[binary-encounter-Bethe (BEB) theory on Hartree-Fock orbitals with an ωB97M-V threshold] gaseous GeCl3(Me-amd), name: trichloro(N,N'-dimethylacetamidinato)germane (remark: this method missed its lab check): peak total electron-impact ionization cross section = 25.2 Å²
[r2SCAN+rVV10] α-cristobalite SiO2(101) with 4.9 single silanols per nm², band of the Si-O stretch of O bonded to Hf and Si (mixed with the Hf-O stretch of O bonded to Hf and Si; motion of the slab's own bonds; one mode per cell) at the reacting site after the step O-Hf(C5H5)(OH)2* + H2O → O-Hf(OH)3* + CpH (earlier: HfCp(NMe2)3 binds at O-H and loses NMe2 as HNMe2, then H2O replaces the grafted group's NMe2 with OH, releasing HNMe2 (twice)), 1.6 nm² cell (remark: the product may have lower forms): mean length of the stretching bonds = 1.604 Å, Cartesian force constant between the bond's two atoms (along the bond) = 26.6 eV/Å², share of the named motion in the band = 52 %
[HSE06] Si DB backed by three Si atoms near the Si(001)/HfSiO₄ interface, 0.6 Å into the Si from interface 1, the upper (001) face of Si against HfSiO4, total charge +1, reaction: Si-H + H in a bond of the channel → bare Si + H2 (remark: one path at one site in one model; the H2 is bound to the site; this method missed its lab check): reverse barrier = 0.50 eV
[r2SCAN] amorphous In-Zn-O with In:Zn = 2:1, O atom (bonded to 4 In; to 3 In and 1 Zn without the defect; 2.08 Å from the defect) at an O vacancy holding one H (charge +1; as H on metal; the missing O was bonded to 3 In; nearest metals In at 2.1 Å, In at 2.2 Å, In at 2.5 Å, Zn at 3.1 Å and Zn at 3.1 Å) (remark: not checked against measurements; a learned potential made the glass; without the cell's charged background, about 0.2 eV higher per unit of positive charge; with the core hole its sign may differ): initial-state O 1s binding-energy shift (relative to its element's mean in the defect-free film) = 0.48 eV, initial-state O 1s binding-energy shift (relative to the same atom without the defect) = 0.48 eV
[PBEsol] C diffusion along the Σ7 (321)[-111] symmetric tilt grain boundary in fcc Au (remark: the same calculation in r2SCAN missed its lab check): segregation energy from its most stable site in bulk Au (negative if bound) = -0.95 eV
[RPBE on r2SCAN geometries] interstitial W in amorphous Mo₂C, relaxed from the largest voids, site-averaged (remark: not checked against measurements; a learned potential made the glass): solution energy (against bulk W) = 1.31 eV
[r2SCAN+rVV10] fluorinated monoclinic ZrO₂(1̄11) surface at a F coverage of 18.0 nm⁻², reaction Zr* + 4 F* + 3 HBr(g) → Zr vacancy + ZrFBr3(g) + 3 HF(g) at a top Zr atom (originally bonded to 6 F; already out on the surface, 6.4 Å from its lattice site), rebuilt surface, 1.33 nm² simulation cell (remark: this method missed its lab check on which materials etch; the surface has many rebuilt forms, and lower ones may exist; the surface is metastable, as it has a lower form): overall reaction energy per atom removed = 3.06 eV
[r2SCAN] AlTi₂C (P6₃/mmc, No. 194), Niᵢ diffusion: magnetic moment of Ni (at the transition state) = 0 μB, relaxation volume (at the transition state) = 7.4 Å³, shortest Ni-Al distance (at the transition state) = 2.19 Å, shortest Ni-Ti distance (at the transition state) = 2.48 Å
[r2SCAN] amorphous In-Ga-O with In:Ga = 2:1, In atom (neighbours O at 2.11, 2.14, 2.22, 2.25, 2.28 and 2.29 Å; nearest metal Ga at 3.14 Å; 2.23 Å from the defect) at an O vacancy (charge +2; the missing O was bonded to 2 In and 1 Ga; nearest metals In at 2.2 Å, In at 2.2 Å, Ga at 2.9 Å, In at 3.1 Å and Ga at 3.2 Å) (remark: not checked against measurements; a learned potential made the glass; without the cell's charged background, about 0.2 eV higher per unit of positive charge; with the core hole its sign may differ): initial-state In 1s binding-energy shift (relative to its element's mean in the defect-free film) = 0.28 eV, initial-state In 1s binding-energy shift (relative to the same atom without the defect) = 0.66 eV
[r2SCAN+rVV10] β-Si₃N₄(0001) surface with 6.0 NH₂/nm² and 6.0 NH/nm², reaction N-H* + V(NMe2)4 → N-V(NMe2)3* + HNMe2 (first ligand exchange), surface supercell of 1.50 nm² (remark: not checked against measurements; includes a rearrangement after desorption): desorption energy of the gaseous product = -0.66 eV
[LAK on r2SCAN geometries] bulk AlSb (F-43m) in which O substitutes for 6.25% of the Sb (N_O = 1.1×10²¹ cm⁻³), neutral dopants repeated periodically, r2SCAN-rVV10 lattice constants of the undoped host, site symmetry 3m, SOC neglected (remark: not checked against measurements): share of the conduction band edge on O = 0.5 %, spin splitting of the conduction band edge (minority minus majority) = 0.050 eV
[RPBE on rescaled rev-vdW-DF2 geometries] Ti_Mo in MoSi₂(110) (tetragonal, Mo/Si termination, site depth 0.1 Å) (remark: the same calculation in rev-vdW-DF2 missed its lab check on pure metals): substitution energy (Ti taken from solid Ti, Mo returned to solid Mo) = -0.38 eV, segregation energy (from the like site 4.6 Å deep, negative if this site is favored) = -0.74 eV
[PBEsol on r2SCAN geometries] Ru2Al3 (I4/mmm), Li migration by the vacancy mechanism, on Ru's site, paired with a vacancy of Ru (remark: not checked against measurements; an upper bound; activation energies built on it missed their lab check): migration barrier (within the (001) plane) = 3.30 eV, upper bound on the migration barrier (in all three dimensions) = 5.96 eV, top of the highest hop in which the guest moves (above the lowest guest-vacancy pair) = 1.73 eV
[r2SCAN] cubic Y₂O₃ (Ia3̄, No. 206), Si-vacancy pair (Si_Y–Vac_O), charge state +1, at the Y site coordinated by 6 O at 2.25–2.33 Å (remark: such values missed their lab check, which had only other elements): initial-state Y 3d binding-energy shift from the perfect crystal (one atom 5.0 Å from the defect's centre) = 0.55 eV
[PBEsol (partly with r2SCAN force constants) + T-matrix and Boltzmann transport] β-Ga2O3 (C2/m), W on Ga's site, octahedral Ga site, charge +2, 1 unpaired electron, no free-carrier scattering, 1e20 defects/cm³ (remark: the same calculation in r2SCAN missed its lab check on dopants that give free carriers; the defect's scattering is probably a little low; leaves out scattering by the defect's spin or reorientation; the longest shear waves are probably too slow): mean phonon-defect scattering rate from the force-constant change alone (1 THz) = 0.32 ns⁻¹
[rev-vdW-DF2] NH₂NH on C₆H₆/Mo(321) at a precoverage of 1.2 C₆H₆/nm², A = 1.67 nm²: net Bader charge on the adsorbate = -0.45 e, work function change on adsorption = -0.40 eV, highest harmonic wavenumber of the adsorbate = 3406 cm-1
[r2SCAN] monoclinic HfO2 (P21/c), N on O's site next to N on O's site, in its lowest form at each charge (remark: the supercell may bias an open shell's anisotropy; not checked against measurements): slope of the formation energy with tensile biaxial strain in the (001) plane (charge +3, Fermi level at the valence band top) = -20 meV/%, slope of the formation energy with tensile strain under uniaxial stress along [100] (charge +3, Fermi level at the valence band top) = 31 meV/%
[DD-r2SCAN] wurtzite ZnO (P63mc), C on O's site, net spin 0 μB at charge +6 and 1 μB at charge +5, in a metastable form at charge +6 (remark: one charge is never the lowest (negative U); an unsure charge correction; one vibration describes it poorly; such barriers missed their lab check, and real ones can be far lower): classical capture barrier from the configuration-coordinate curves (hole capture at charge +5) = 0.03 eV
[r2SCAN with HSE06 band edges] ZrSiO4 (I41/amd), interstitial Au (remark: a lower state may be missing; a charge may not be stable; the carriers may be the host's own; a further charge may be stable): highest stable charge = 4 e
[r2SCAN] amorphous InGaZnO₄ generated with a cooling rate of 3 K/ps, O atom (bonded to 1 In, 1 Ga and 1 Zn; 3.34 Å from the defect) at interstitial H (charge +1; as a hydroxyl; nearest metals Ga at 2.4 Å, Zn at 2.5 Å, In at 2.9 Å, Zn at 3.0 Å and Ga at 3.3 Å) (remark: not checked against measurements; a learned potential made the glass; without the cell's charged background, about 0.2 eV higher per unit of positive charge; with the core hole its sign may differ): initial-state O 1s binding-energy shift (relative to its element's mean in the defect-free film) = -0.63 eV, initial-state O 1s binding-energy shift (relative to the same atom without the defect) = -0.15 eV
[HISS] an O dangling bond (backed by one Al) with Cl in place of the O near the interface of amorphous Al2O3 on monolayer MoS2, 0.3 Å into the amorphous Al2O3 from interface 2 (remark: one site in one model; includes a wider rearrangement of the stack; not checked against measurements): passivation reaction energy (negative if exothermic) exchanging atoms with Cl2 molecules and O2 molecules (Fermi level at mid-gap of monolayer MoS2) = -0.03 eV
[transition-state theory with Eckart tunneling on r2SCAN-D4//ωB97X-D3(BJ)] the gas-phase addition Nb((CH3)3CN)(N(CH3)2)3 + SiH2Cl2 → Nb(SiH2ClNC(CH3)3)(N(CH3)2)3Cl (remark: not checked against measurements; a far lower saddle may exist; overstated, as the saddle lies below the reactants; may be far slower at low pressure): log10 of the rate constant in cm³ molecule⁻¹ s⁻¹ (100 °C, high-pressure limit) = -15.7, log10 of the rate constant in cm³ molecule⁻¹ s⁻¹ (200 °C, high-pressure limit) = -15.8, log10 of the rate constant in cm³ molecule⁻¹ s⁻¹ (300 °C, high-pressure limit) = -15.8, log10 of the rate constant in cm³ molecule⁻¹ s⁻¹ (400 °C, high-pressure limit) = -15.8
[PBE0-D3(BJ)//ωB97X-D3(BJ)] oxidative addition MoBr₄(g) + CH₃OH(g) → MoH(CH₃O)Br₄(g) (remark: the same calculation in ωB97M-V missed its lab check on activation energies; spin-contaminated): activation enthalpy at 298 K (from separated reactants, singlet path) = 184.4 kJ/mol
[r2SCAN+rVV10] adsorbed acetic acid on the bare (100) surface of nickel, intact molecule, surface coverage 1.04 nm^-2 (remark: this method missed its lab check): adsorption energy (negative if bound) = -1.32 eV
[rev-vdW-DF2] bare monoclinic ZrO2(-111), ordered monolayer of the phosphonic acid C11H26NO3P (R-PO(OH)2 → RPO3H* + H*, R = 11-aminoundecyl, H* on a surface anion), 4.51 molecules per nm², 2 per cell (remark: this kind of calculation missed its lab check; such tilts were far too large; a proton has passed between the heads, so the equation gives their average form): mean tilt of the tails from the surface normal = 35.5 degrees
[RPBE//rev-vdW-DF2] reaction SiH₃Cl* → SiH₂Cl* + H* on Co/Si-terminated CoSi(100) precovered with 1.9 (EtCp) per nm², A = 1.56 nm² (remark: it may split as it lands): activation barrier from the adsorbed reactant = 0.41 eV
[LAK with a full core hole on r2SCAN geometries] amorphous Ga-Zn-O with Ga:Zn = 1:1, O atom (neighbours Ga at 1.86 Å (which has 4 O), Ga at 1.88 Å (4 O), Ga at 1.99 Å (5 O)), no defects, quench #6, broadening = 1 eV, energy calibrated to expt. ZnO peak (remark: not checked against measurements; a learned potential made the glass): peak cross-section of the O K-edge absorption (the only peak) = 1.24 Mb
[RPBE//r2SCAN+rVV10] initially bare ZrN(100), after adsorbing 14.3 H per nm², removal of one surface atom as NH3(g), 0.84 nm² cell (remark: not checked against measurements; a rebuilt layer, which a real surface needn't reach; an upper bound): removal energy (at the easiest site found, with any ligands taken from the surface) = 1.06 eV
[ωB97M-V//r2SCAN+rVV10] hydroxylated bixbyite In2O3(111), with 3.4 bridging OH per nm², reaction O-H* + O-GaMe2* → (O)2GaMe* + CH4 (later ligand exchange; following O-H* + GaMe3 → O-GaMe2* + CH4; the grafted Ga is bonded to one O and one OH of the surface), 1.78 nm² cell (remark: not checked against measurements): reaction energy (to the separated products, at the best site found) = 0.61 eV
[PBEsol] AlRu (Pm3̄m, No. 221), adsorbed atomic C on the (110) surface, (5 4 1̄) stepped surface, unreconstructed, step direction [11̄1], terrace width 10.9 Å, one C every 10.3 Å along the step, C at the step bonding to 1 edge Ru, 1 terrace Ru, 1 Ru at the step base and 1 Al at the step base (remark: converged only to about 0.04 eV): change in the work function from the clean surface's = 0.02 eV
[r2SCAN on rescaled PBEsol geometries] CoAl (Pm-3m), free-standing 1.74 nm diameter [110] nanowire, 84 atoms per repeat, as Al42Co42: density of states at the Fermi level = 0.318 states/(eV atom)
[r2SCAN+rVV10//rev-vdW-DF2] P(CH₃)₃ on Al/Cu-terminated θ-CuAl₂(101) (remark: the same calculation in rev-vdW-DF2 missed its lab check): adsorption energy (negative if bound) = -1.46 eV, formation energy (against CH4(g), PH3(g) and H2(g)) = 0.04 eV